otherwise H-terminated Si(110), band of the bend of GeH bonded to Ge and two Si (2 modes per cell) at the reacting site before the step CH3* + H* → CH4(g) (at two bonded surface atoms (Ge-CH3 and Ge-H)), 1.3 nm² cell by rev-vdW-DF2 (remark: not checked against measurements) => infrared intensity (per cell, field normal to the surface) 1.2 km/mol
beta-Ga2O3 [C2/m], Sr_Ga defect, octahedral Ga site, charge -1 by DFT (PBEsol) => distance from Sr to O (the nearest O) 2.25 Å, stretching force constant between Sr and O (the nearest O) 7.9 eV/Å², distance from Sr to O (the 2nd to 3rd nearest O) 2.30 Å, stretching force constant between Sr and O (the 2nd to 3rd nearest O) 6.5 eV/Å², distance from Sr to O (the 4th to 6th nearest O) 2.41 Å, stretching force constant between Sr and O (the 4th to 6th nearest O) 3.8 eV/Å²
ordered Ga0.25Al0.75P [P-43m], Ca_Al defect, an ordered alloy, with the pure elements as reservoirs by r2SCAN with HSE06 band edges (remark: not converged with the cell's size; not checked against measurements) => formation energy with Fermi level in mid gap 1.18 eV, most stable charge with Fermi level in mid gap -1 e
alpha-Al2O3 [R-3c], C on Al's site next to Mg on Al's site, charge +1, spin 1/2, about C1 symmetry, nucleus: O with 4 Al at 1.84 to 1.98 Å, 2.61 Å from the atom with the most spin by PBEsol on HSE06 geometries => isotropic ¹⁷O hyperfine coupling a -0.15 MHz, axial ¹⁷O hyperfine coupling b (A∥ = a + 2b) -4.33 MHz, quadrupole coupling eQVzz/h of ¹⁷O 1.99 MHz, net spin on the atom (in its Voronoi cell) 0.024 electrons
hydroxylated α-cristobalite SiO2(101) (single silanols, 4.9 OH/nm²), O atom (in C4H10GaO3; bonded to O and C) of the adsorbed product of the step O-GaEt2* + O3 → O-GaEt(OOOEt)* (earlier: GaEt3 binds at O-H and loses Et as C2H6), coverage 0.61 per nm² by PBEsol ΔSCF on r2SCAN+rVV10 geometries (remark: its lab check passed, but had no case like this; the product may have lower forms) => core-level O 1s binding energy (from the vacuum level of the adsorbate-free surface, calibrated to one measured line) 538.73 eV, core-level O 1s binding-energy shift (relative to the substrate's own line) 0.79 eV
LiF [Fm-3m], in tension along [111], other stresses relaxed by r2SCAN meta-GGA => transverse strain (along [1-10], at 1% tensile strain) -0.2 %, transverse strain (along [1-10], at 2.5% tensile strain) -0.4 %, transverse strain (along [1-10], at 5% tensile strain) -0.7 %, transverse strain (along [1-10], at 7.5% tensile strain) -0.9 %, transverse strain (along [1-10], at 10% tensile strain) -1.0 %, transverse strain (along [1-10], at 12.5% tensile strain) -1.0 %
gas-phase proton-transfer reaction GeH4 + CH3SH → GeH3SCH3 + H2 by CCSD(T)//ωB97X-D3(BJ) (remark: the same calculation in ωB97M-V missed its lab check on activation energies; its basis overbinds saddles with such heavy atoms, so the barrier is probably too low) => activation enthalpy at 298 K (from separated reactants, singlet path) 221.8 kJ/mol
bare Ir(111), band of the antisymmetric deformation of CH3 bonded to Pt (6 modes per cell) at the reacting site after the step Pt(MeCp)Me3 → C9H15Pt* + H* (Pt(MeCp)Me3 dissociates at a C-H bond of the ring's methyl), 1.0 nm² cell by rev-vdW-DF2 (remark: not checked against measurements; the product may have lower forms) => infrared intensity (per cell, field normal to the surface) 5.2 km/mol
N_O defect near the polar-face SiO2/4H-SiC interface, 0.9 Å into the amorphous SiO2 from interface 1, the Si face, (0001), of 4H-SiC against SiO2, at a site bonded to 2 Si by HSE06 hybrid DFT (remark: one site in one model; shallow levels aren't counted) => stable charge with the Fermi level at the VBM of 4H-SiC 0.00 e, stable charge with the Fermi level at the CBM of 4H-SiC -1 e
Al2O3 layer on the 4H-SiC(0001) surface, O atom (bonded to 4 Al at 1.85 to 2.27 Å; 2.4 Å from the defect's centre; 2.2 Å into the amorphous Al2O3 from the interface at the C face (000-1) of 4H-SiC) at an O vacancy (charge +2; 2.1 Å into the amorphous Al2O3 from the interface at the C face (000-1) of 4H-SiC) in a stack by HSE06 ΔSCF (remark: atoms' shifts narrowly missed their lab check; one small model of the interface; includes a wider rearrangement of the stack) => core-level O 1s binding-energy shift (relative to the mean line inside the amorphous Al2O3 without the defect) 1.04 eV
reaction Me-amd* → CH3NC(CH3)NCH2* + H* on Sc/Si-terminated ScSi(010) (axes c < a < b), Me-amd: N,N'-dimethylacetamidinate by RPBE//rev-vdW-DF2 => activation barrier from the adsorbed reactant 1.53 eV
gas-phase formation of TaH3Cl2 and BH2Cl from TaH2Cl3 and BH3 via ligand exchange by ωB97M-V//ωB97X-D3(BJ) (remark: not checked against measurements) => reaction enthalpy at 298 K 45.6 kJ/mol, Gibbs energy of reaction at 100 °C and 1 bar 37.3 kJ/mol, Gibbs energy of reaction at 200 °C and 1 bar 34.8 kJ/mol, Gibbs energy of reaction at 300 °C and 1 bar 32.4 kJ/mol, Gibbs energy of reaction at 400 °C and 1 bar 29.9 kJ/mol
diffusive transport of molybdenum along the Rh(111)/TiN(111) coincidence interface (TiN terminated by N), matched at 16:13 surface cells, rotated by 13.9°, TiN strained by -0.4% and -0.4% by RPBE (remark: the same calculation in r2SCAN missed its lab check; an idealized interface) => activation energy including any defect formation (along [-101]) 2.19 eV, activation energy including any defect formation (along [1-21]) 2.19 eV, activation energy in the easiest direction minus the bulk's -1.49 eV, activation energy in the easiest direction minus the bulk's, plus the segregation energy -1.96 eV
ZnO, P_O defect, net spin 0 μB at charge +7 and 1 μB at charge +6 by HISS (remark: it has rearranged away from the named sites; the same atoms are lower as another defect; an unsure charge correction; one vibration describes it poorly; from an extrapolated curve; such barriers missed their lab check, and real ones can be far lower) => Marcus capture barrier (electron capture at charge +7) 0.18 eV, Marcus capture barrier (hole capture at charge +6) 0.02 eV
gaseous ZnMe(NHMe), name: methyl(methylamido)zinc by binary-encounter-Bethe (BEB) theory on G0W0 levels//ωB97X-D3(BJ) (remark: this method missed its lab check) => peak total electron-impact ionization cross section 12.0 Å²
SiO2 on Si(001) (model 2), Si dangling bond (backed by three Si, a centre of the Pb family) with added H near the interface, 1.3 Å into the Si from interface 2 by HSE06 hybrid DFT (remark: one site in one model) => net spin moment (charge state 0) 0.00 μB